Calculated properties

crystal; space group; theory; result
Ir4SrSi3; P4/mmm, #123; r²SCAN; "plasma energy ħω_p 4.92 eV; square root of the mean-square Fermi velocity 6.68 ×10⁵ m/s; λ × ρ0 14.3 ×10⁻¹⁶ Ω m²; smallest intraband plasma frequency 4.61 eV; ωp,max 5.08 eV; ρλ along the most favorable axis 14.3 ×10⁻¹⁶ Ω m²"
YCoIn5; P4/mmm; r²SCAN; "plasma energy ħω_p 4.38 eV; square root of the mean-square Fermi velocity 7.24 ×10⁵ m/s; λ × ρ0 19.2 ×10⁻¹⁶ Ω m²; smallest intraband plasma frequency 3.45 eV; ωp,max 4.77 eV; ρλ along the most favorable axis 16.5 ×10⁻¹⁶ Ω m²"
PtRh5Hf2; Pbam, #55; r²SCAN; "plasma energy ħω_p 5.17 eV; square root of the mean-square Fermi velocity 5.05 ×10⁵ m/s; λ × ρ0 9.98 ×10⁻¹⁶ Ω m²; smallest intraband plasma frequency 4.98 eV; ωp,max 5.52 eV; ρλ along the most favorable axis 9.08 ×10⁻¹⁶ Ω m²"
Sc4SbS3; P63/mmc; r²SCAN; "plasma energy ħω_p 3.43 eV; square root of the mean-square Fermi velocity 3.94 ×10⁵ m/s; λ × ρ0 17.8 ×10⁻¹⁶ Ω m²; smallest intraband plasma frequency 1.63 eV; ωp,max 4.04 eV; ρλ along the most favorable axis 13.1 ×10⁻¹⁶ Ω m²"
Bi3Sn2Ca2; C2/m, #12; r2SCAN+rVV10; "plasma energy ħω_p 2.43 eV; square root of the mean-square Fermi velocity 5.58 ×10⁵ m/s; λ × ρ0 48.0 ×10⁻¹⁶ Ω m²; smallest intraband plasma frequency 1.15 eV; ωp,max 3.51 eV; ρλ along the most favorable axis 23.5 ×10⁻¹⁶ Ω m²"
Sc4NiPd3; P4/mmm; r²SCAN; "plasma energy ħω_p 6.13 eV; square root of the mean-square Fermi velocity 6.38 ×10⁵ m/s; λ × ρ0 8.62 ×10⁻¹⁶ Ω m²; smallest intraband plasma frequency 6.02 eV; ωp,max 6.18 eV; ρλ along the most favorable axis 8.38 ×10⁻¹⁶ Ω m²"
WVTi2; F-43m, #216; r²SCAN; "plasma energy ħω_p 5.79 eV; square root of the mean-square Fermi velocity 4.10 ×10⁵ m/s; λ × ρ0 6.50 ×10⁻¹⁶ Ω m²; spin polarization P of the electric current 24 %"
Ag2Au6Sb; Cmmm; r²SCAN; "plasma energy ħω_p 6.05 eV; square root of the mean-square Fermi velocity 9.49 ×10⁵ m/s; λ × ρ0 13.5 ×10⁻¹⁶ Ω m²; smallest intraband plasma frequency 5.12 eV; ωp,max 7.30 eV; ρλ along the most favorable axis 8.93 ×10⁻¹⁶ Ω m²"
RhLaSb; I4_1md, #109; r2SCAN+rVV10; "plasma energy ħω_p 2.72 eV; square root of the mean-square Fermi velocity 3.70 ×10⁵ m/s; λ × ρ0 26.3 ×10⁻¹⁶ Ω m²; smallest intraband plasma frequency 2.06 eV; ωp,max 3.00 eV; ρλ along the most favorable axis 22.5 ×10⁻¹⁶ Ω m²"
Al3Co8Fe4Si; R-3m, #166; r²SCAN; "plasma energy ħω_p 5.42 eV; square root of the mean-square Fermi velocity 8.54 ×10⁵ m/s; λ × ρ0 14.5 ×10⁻¹⁶ Ω m²; smallest intraband plasma frequency 5.12 eV; ωp,max 5.56 eV; ρλ along the most favorable axis 13.7 ×10⁻¹⁶ Ω m²"
Cu5Y4As8; Amm2, #38; r²SCAN; "plasma energy ħω_p 3.98 eV; square root of the mean-square Fermi velocity 9.09 ×10⁵ m/s; λ × ρ0 32.3 ×10⁻¹⁶ Ω m²; smallest intraband plasma frequency 0.86 eV; ωp,max 4.92 eV; ρλ along the most favorable axis 21.5 ×10⁻¹⁶ Ω m²"
In9Ni2Ba; P6/mmm, #191; r²SCAN; "plasma energy ħω_p 3.92 eV; square root of the mean-square Fermi velocity 6.02 ×10⁵ m/s; λ × ρ0 20.7 ×10⁻¹⁶ Ω m²; smallest intraband plasma frequency 3.83 eV; ωp,max 4.10 eV; ρλ along the most favorable axis 18.6 ×10⁻¹⁶ Ω m²"